Ge(001)-(2×1) with no spectator adsorbates around the reaction site, reaction SiCl3* → SiCl2* + Cl* (decomposition of an adsorbed fragment; the group's Cl moves to a surface Ge atom that is bonded to its site, and its Si atom bonds to a surface Ge atom that is bonded to its site) at neighbouring atoms of two dimers in one row (Ge-SiCl3 and Ge-Cl), A = 2.56 nm² per surface cell
functional: RPBE//r2SCAN+rVV10
remark: not checked against measurements; a state with two lone dangling bonds may have a lower, spin-polarized form
reaction energy ΔE: 0.80 eV

Hacac* → acac* + H* on the Ir(100) surface, Hacac: acetylacetone (enol), acac: acetylacetonate
functional: rev-vdW-DF2
remark: not checked against measurements
ΔE_r (each adsorbed species calculated separately): -0.12 eV

scission of surface-bound CH₃OH into surface-bound CH₃ and OH on Rh(111) predosed with F to 11.9 atoms/nm², in-plane cell area 1.01 nm²
functional: r2SCAN+rVV10//rev-vdW-DF2
remark: not checked against measurements; the slab's lower magnetic state isn't used
ΔE_r (each adsorbed species calculated separately): 1.24 eV

dissociative loss of Cl from Al(N(CH₃)₂)2Cl* to Al(N(CH₃)₂)2* + Cl* on Al-terminated ZrAl₃(110) of D0₂₃ type
functional: optB88-vdW//rev-vdW-DF2
remark: this method puts whole depositions too far uphill
ΔE_r (each adsorbed species calculated separately): 0.15 eV

the reaction Hf(CH3O)(MeCp)(CH3)* → Hf(CH3O)(CH3)* + (MeCp)* on Hf/N-terminated HfN(100)
functional: RPBE//rev-vdW-DF2
remark: this method puts whole depositions too far uphill
ΔE_r (each adsorbed species calculated separately): 0.80 eV

the reaction SiH2I2* → SiH2I* + I* on Ni-terminated δ-Ni2Si(100) (axes b < a < c) precovered with 22.9 Ni per nm², 1.05 nm² cell
functional: rev-vdW-DF2
remark: not checked against measurements; it may split as it lands; an adsorbed state may be short-lived
ΔE_r (each adsorbed species calculated separately): -2.53 eV

the reaction N2H4* → 2 NH2* on Mo(321) precovered with 7.2 Cl per nm², 1.11 nm² cell
functional: r2SCAN+rVV10//rev-vdW-DF2
remark: not checked against measurements
ΔE_r (each adsorbed species calculated separately): -2.90 eV

dissociation of adsorbed CH₂NH₂ into CHNH₂* and H* on Al-terminated Ni₂Al₃(10-11)
functional: r2SCAN+rVV10//rev-vdW-DF2
remark: not checked against measurements
ΔE_r (each adsorbed species calculated separately): 0.47 eV

the reaction Al(N(CH3)2)I* → Al(N(CH3)2)* + I* on Al/Cu-terminated θ-CuAl2(101)
functional: optB88-vdW//rev-vdW-DF2
remark: this method puts whole depositions too far uphill
ΔE_r (each adsorbed species calculated separately): 0.09 eV

the reaction Si(CH3)2(CHCH2)* → Si(CH3)(CHCH2)* + CH3* on Al/Cu-terminated η2-CuAl(001) (axes b < c < a)
functional: r2SCAN+rVV10//rev-vdW-DF2
remark: not checked against measurements
ΔE_r (each adsorbed species calculated separately): 0.26 eV

amorphous Ga2O3, reaction Ga-O + HF → Ga-F + H-O of one molecule with one Ga-O bond, mean over 3 typical bonds
functional: r2SCAN on r2SCAN+rVV10 geometries
remark: the same calculation in r2SCAN+rVV10 missed its lab check on reaction energies; a learned potential made the glass; the search is unsure in glasses with a metal; many such bonds gave no path; at some sites the attacked bond doesn't fully break; at some sites it includes a lasting rearrangement of the glass
reaction energy relative to the gas-phase molecule and the pristine glass (negative = exothermic): -0.25 eV

*CH₃C(C)NH₂ → *CH₂C(C)NH₂ + *H on the Co/Si-terminated CoSi₂(110) facet
functional: rev-vdW-DF2
remark: not checked against measurements
ΔE_r (each adsorbed species calculated separately): 0.34 eV

Si(100)-(2×1), with one H on each dimer atom, etch step (*Si)2(*SiH)Si• + SF4(g) → (*Si)2(*SiH)SiF + SF3(g) (the dangling bond taking F from SF4), 1.18 nm² cell
functional: HSE06-D3(BJ)//r2SCAN+rVV10 with a CCSD(T) cluster correction
remark: not checked against measurements; a structure isn't fully relaxed
E(separated products) − E(separated reactants): -1.70 eV

reaction chd* → cyclo[CH2CHCHCHCHCH]* + H* on Al/Ru-terminated RuAl(110), chd: 1,3-cyclohexadiene
functional: rev-vdW-DF2
remark: not checked against measurements
ΔE_r (each adsorbed species calculated separately): -0.49 eV

reaction Mo(N(CH3)2)4* → Mo(CH3NCH2)(N(CH3)2)3* + H* on Mo/Si-terminated tetragonal MoSi2(110)
functional: optB88-vdW//rev-vdW-DF2
remark: this method puts whole depositions too far uphill
ΔE_r (each adsorbed species calculated separately): -0.02 eV

AlH(CH₃)₂(ads) → Al(CH₃)₂(ads) + H(ads) on Me-amd-precovered (3.0 nm⁻²) Al/Ni-terminated NiAl(110), 1.64 nm² cell, Me-amd: N,N'-dimethylacetamidinate
functional: rev-vdW-DF2
remark: this method puts whole depositions too far uphill
ΔE_r (each adsorbed species calculated separately): -0.62 eV

densified a-SiO₂, reaction Si-O + NH3 → Si-NH2 + H-O of one molecule with one Si-O bond, representative scissile bond of 1.61 Å, attacked Si center 4-fold coordinated by O, departing O 2-fold by Si with a bond angle of 148°
functional: r2SCAN on r2SCAN+rVV10 geometries
remark: the same calculation in r2SCAN+rVV10 missed its lab check on reaction energies; the glass is a bond-switching model; other bonds change too
reaction energy relative to the gas-phase molecule and the pristine glass (negative = exothermic): 1.60 eV

clean ruthenium (0001) surface, reaction Ru(EtCp)2 → Ru(EtCp)* + EtCp* (dissociative adsorption), A = 1.01 nm² per surface cell
functional: r2SCAN+rVV10
remark: not checked against measurements
energy change on going from the separated reactants to the product: -3.74 eV
reaction energy at the most stable site found, from separated reactants to product: -3.94 eV

SiH₂OC(CH₃)(CHC(CH₃)(O))(ads) → SiHOC(CH₃)(CHC(CH₃)(O))(ads) + H(ads) on Pt(111)
functional: rev-vdW-DF2
remark: not checked against measurements
ΔE_r (each adsorbed species calculated separately): -1.13 eV

reaction Al(N(CH3)2)2* → Al(N(CH3)2)* + N(CH3)2* on Al/Rh-terminated RhAl(110) precovered with 11.9 Al per nm², in-plane cell area 1.01 nm²
functional: rev-vdW-DF2
remark: this method puts whole depositions too far uphill
ΔE_r (each adsorbed species calculated separately): -0.30 eV

dissociation of adsorbed CH₂NC into adsorbed CH₂ and CN on the Si-terminated Mo₅Si₃(110) surface
functional: r2SCAN+rVV10//rev-vdW-DF2
remark: not checked against measurements
ΔE_r (each adsorbed species calculated separately): -0.66 eV

the reaction H2O* → OH* + H* on Si-terminated tetragonal WSi2(112) precovered with 14.5 O per nm², 1.24 nm² cell
functional: optB88-vdW//rev-vdW-DF2
remark: not checked against measurements; the surface itself rearranges; the layer rearranges into a higher form than its reference, and a lower one may exist; the layer rearranges into a lower form than its reference; the layer has a lower arrangement that the search missed; may include a further rebuilding of the surface
ΔE_r (each adsorbed species calculated separately): -1.02 eV